DFT results

low-density non-crystalline InGaZnO<sub>4</sub> (mass density 4.75 g/cm³), In atom (bonded to 4 O; 2.91 Å from the defect) at interstitial H (charge -1; as a hydroxyl; nearest metals Zn at 2.4 Å, In at 2.6 Å, In at 2.6 Å, In at 2.9 Å and Zn at 3.2 Å) by HSE06 on r²SCAN geometries (remark: such values missed their lab check, which had only other elements; a learned potential made the glass; it may ionize in a larger cell; metals trap two of the electrons, and in HSE06 such forms are almost never as stable as charge +1; the sign means little, as η is near 1) => ¹¹⁵In NQCC (C_Q) 200 MHz